Computed values

Formula & System & Functional & Remark & Result \\
\hline
surface-hydroxylated m-HfO₂(1̄11) (2.3 OH_t and 2.3 OH_br per nm²) & C atom (in C4H13N2OSn; bonded to 3 H and N; one of 4 alike) of the adsorbed product of the step O-Sn(NMe2)3* + H2O → O-Sn(NMe2)2(OH)* + HNMe2 (earlier: Sn(NMe2)4 binds at O-H and loses NMe2 as HNMe2), coverage 0.76 per nm² & r²SCAN ΔSCF on r²SCAN+rVV10 geometries & its lab check passed, but had no case like this; the product may have lower forms & C 1s binding energy (referenced to the vacuum level of the adsorbate-free surface, calibrated to one measured line) 290.84 eV \\
OH/H-terminated Si(100)-(2×1) (one of each per dimer, all OH on the same side of the dimer row) & C atom (in a molecule with no bond to the surface; bonded to H, 2 C and Hf; one of 5 alike) of intact adsorbed HfCp(NMe2)3, coverage 0.85 per nm² & PBEsol ΔSCF on r²SCAN+rVV10 geometries & its lab check passed, but had no case like this; the surface is metastable, as it has a lower form & C 1s binding energy (referenced to the vacuum level of the adsorbate-free surface, calibrated to one measured line) 289.74 eV \\
pristine tungsten (110) substrate & C atom (bonded to H and 2 C, and to 2 W of the surface; one of 3 alike) of intact adsorbed (benzene)(1,3-cyclohexadiene)ruthenium, coverage 0.88 per nm² & RPBE ΔSCF on r²SCAN+rVV10 geometries & its lab check passed, but had no case like this; partly dissociated, with a bond stretched by over 18% & BE(C 1s) relative to the Fermi edge with single-line experimental calibration 284.34 eV \\
(0001) face of SiC (4H polytype) bearing one OH per uppermost Si atom & C atom (bonded to 3 H and Al; one of 2 alike) of intact adsorbed AlMe2(OiPr), coverage 1.02 per nm² & PBEsol ΔSCF on r²SCAN+rVV10 geometries & its lab check passed, but had no case like this; an idealized termination & C 1s binding energy (referenced to the vacuum level of the adsorbate-free surface, calibrated to one measured line) 287.89 eV; binding energy offset of the carbon 1s photoemission peak from the substrate's own peak 0.02 eV \\
α-cristobalite SiO₂(101) with OSiMe3 and OH coverages of 2.4 and 2.4 nm⁻² & surface C atom (bonded to 4 H; 0.7 Å above the adsorbate-free surface's top heavy atom) beside reacted atomic H (turned into CH4 (with CH3 from the slab, with no bond to the surface)), coverage 0.61 per nm² & HSE06 ΔSCF on r²SCAN+rVV10 geometries & its lab check passed, but had no case like this; one of several forms of this termination; other products may be lower & C 1s binding energy (referenced to the vacuum level of the adsorbate-free surface, calibrated to one measured line) 289.74 eV \\
bare AlN (101̄0) substrate & C atom (in C2H6N; bonded to 3 H and N; C-N 1.45 Å; one of 2 alike) of reacted Sn(NMe2)4 (split into C4H12N2Sn (on Al and N), C2H6N (on Al and N) and C2H6N (on Al)), coverage 0.59 per nm² & HSE06 ΔSCF on r²SCAN+rVV10 geometries & its lab check passed, but had no case like this; other products may be lower & C 1s binding energy (referenced to the vacuum level of the adsorbate-free surface, calibrated to one measured line) 290.59 eV \\
pristine tantalum (110) substrate & C atom (in C6H18N3Si; bonded to 3 H and N; 5.1 Å above the adsorbate-free surface's top heavy atom; one of 5 alike) of reacted SiH(NMe2)3 (split into C6H18N3Si (on Ta) and H (on Ta)), coverage 0.81 per nm² & PBEsol ΔSCF on r²SCAN+rVV10 geometries & its lab check passed, but had no case like this; other products may be lower; the hole is probably overscreened in this small cell; a charge-transfer final state, so the main line may lie higher & BE(C 1s) relative to the Fermi edge with single-line experimental calibration 286.21 eV \\
bare (010) face of beta-Ga₂O₃ & C atom (bonded to 3 H and N; one of 4 alike) of intact adsorbed SiMe2(NMe2)2, coverage 0.73 per nm² & HSE06 ΔSCF on r²SCAN+rVV10 geometries & its lab check passed, but had no case like this; the surface is metastable, as it has a lower form; at best metastable, as a reacted form is lower & C 1s binding energy (referenced to the vacuum level of the adsorbate-free surface, calibrated to one measured line) 292.10 eV \\